Within hybrid DFT (HSE06), EuCe2K3O6 in C2/m is found to have a calculated energy gap of 0.13 eV.

lithium potassium sulphate in P31c was studied in DFT (r2SCAN), where its electric field gradient V_zz at K equals -1.50 ×10²¹ V/m², its potassium electric field gradient (EFG) asymmetry parameter equals 0.01, its unsigned quadrupole coupling constant (QCC) of K equals 2.19 MHz, its highest K NQR frequency equals 1.09 MHz, its electric field gradient V_zz at Li equals 0.053 ×10²¹ V/m² and its lithium electric field gradient (EFG) asymmetry parameter equals 0.00.

Within hybrid DFT (HSE06), Al2Ba2KF11 in I4/mmm is found to have a calculated direct gap E_g^dir of 9.56 eV and a calculated SOC-corrected band gap of 9.56 eV.

WZrCa2O6 in P2_1/c was studied in r2SCAN+U, where its CBM effective mass equals 3.00 m_0.

Within DFT (r2SCAN), InMgSc in P6_3/mmc is found to have a dip position in the reflection spectrum of 570 nm and a reflectance at the dip minimum of 53 %.

Yb4Ge3O9F6 in Cmcm was studied in DFT (r2SCAN), where its average atomic basin volume of ytterbium from Bader analysis equals 11.9 Å³, its average atomic basin volume of germanium from Bader analysis equals 7.1 Å³, its average atomic basin volume of oxygen from Bader analysis equals 13.6 Å³ and its average atomic basin volume of fluorine from Bader analysis equals 14.1 Å³.

Within DFT (r2SCAN), ordered Cs1.5Na0.5HgH4 in P-3m1 is found to have a CBM effective mass of 0.47 m_0.

Y3Pt2AuIn3 in P-62m was studied in DFT (r2SCAN), where its real part of the dielectric function at 633 nm equals 6.2 and its Im(ε) at 633 nm equals 23.

C7H15BF3N3O3S in P-1 was studied in r2SCAN+rVV10, where its distance between the nearest hydrogen and nitrogen atoms equals 1.02 angstrom, its distance between the nearest carbon and hydrogen atoms equals 1.08 angstrom, its distance between the nearest hydrogen and boron atoms equals 1.21 angstrom, its distance between the nearest carbon and nitrogen atoms equals 1.33 angstrom, its distance between the nearest carbon and fluorine atoms equals 1.34 angstrom and its distance between the nearest oxygen and sulfur atoms equals 1.45 angstrom.

Within DFT (r2SCAN), CoMgLa3 in Pm-3m is found to have a plasma frequency of 4.32 eV, a root-mean-square Fermi velocity of 4.43 ×10⁵ m/s and a ρ_0λ product of 12.0 ×10⁻¹⁶ Ω m².

C6H6Cl3N3O2 in P2_1/c was studied in r2SCAN+rVV10, where its distance between the nearest hydrogen and nitrogen atoms equals 1.01 angstrom, its distance between the nearest carbon and hydrogen atoms equals 1.08 angstrom, its distance between the nearest carbon and oxygen atoms equals 1.24 angstrom, its distance between the nearest carbon and nitrogen atoms equals 1.32 angstrom, its d_NN(C–C) equals 1.37 angstrom and its distance between the nearest carbon and chlorine atoms equals 1.77 angstrom.

SnGa2In8 in C2/m was studied in DFT (r2SCAN), where its calculated energy gap equals 0.00 eV.